{"compound": "Nb₃S₄", "space_group": "P-3m1", "method": "r²SCAN+D3(BJ)-ATM+SOC", "volume per atom [Å³/atom]": 17.1}
{"compound": "alpha-silver gallate", "system": "Li atom occupying an Ag lattice site, 1 in 7", "method": "DFT-r2SCAN", "lattice parameter along the a axis [Å]": 2.985, "c-axis length [Å]": 18.40, "doped-site bond distance d_avg, averaged over the 2 nearest neighbours [Å]": 1.961, "atomic volume change ΔΩ/Ω0 [%]": -1.169}
{"compound": "RuCo₂NiAl₄", "space_group": "C2", "method": "DFT-r2SCAN", "remark": "doubtful", "maximum local spin moment [μB]": 0.836}
{"compound": "Ti₂Ta₂Ru₃Cu", "space_group": "R3m", "system": "(11-20)-oriented surface, 10.9 Å film", "method": "DFT-r2SCAN", "nearest-neighbor distance averaged over all atoms [Å]": 2.604, "extent of the slab's atomic coordinates along the surface normal [Å]": 8.964, "smallest interatomic separation [Å]": 2.464}
{"compound": "PtS", "space_group": "P42/m", "system": "Ir substituting for Pt (site 1 of 3), 1 in 16", "method": "PET-OMat-S (machine-learned potential)", "ΔE_sub [eV]": 1.21}
{"compound": "SrInAlGe2", "space_group": "P3m1", "system": "(11-20) surface, 8.7 Å film", "method": "optB88-vdW", "remark": "doubtful: the gap is so narrow that the bands may be crossed or inverted", "calculated lowest direct band-gap energy E_dir [eV]": 0.129}
{"compound": "Cr2CuAgSbS6", "space_group": "C2", "method": "DFT-HSE06", "maximum local spin moment [μB]": 2.976, "formation energy referenced to the C2/m phases of Cr₂Ag₂SbS₆ and Cr₂Cu₂SbS₆ [meV atom⁻¹]": 8.051}
{"compound": "TaPtSe₂Te₂", "space_group": "P-3m1", "system": "Bi atom occupying a Se lattice site, 1 in 8", "method": "r²SCAN+rVV10", "lattice parameter along the a axis [Å]": 3.738, "c-axis length [Å]": 12.22, "doped-site bond distance d_avg, averaged over the 3 nearest neighbours [Å]": 2.721, "atomic volume change ΔΩ/Ω0 [%]": 0.451}
{"compound": "LaCuO₃", "space_group": "Ama2", "system": "(010)-oriented surface, 6.3 Å film", "method": "DFT-HSE06", "calculated lowest direct band-gap energy E_dir [eV]": 2.505}
{"compound": "WTi₂O₆", "system": "(10-10) film, about 13 Å thick (on the ordered crystal's own axes), with V for the outermost Ti", "method": "DFT-PBEsol", "net magnetization [μB/atom]": 0.25}
{"compound": "SrZnBiH", "space_group": "P3m1", "system": "(11-20)-oriented surface, 11.2 Å film", "method": "DFT-r2SCAN", "conduction band minimum below the vacuum level [eV]": 2.96}
{"compound": "full-Heusler Sr₂AuBi", "method": "DFT-PBEsol", "calculated lowest direct band-gap energy E_dir [eV]": 0.407}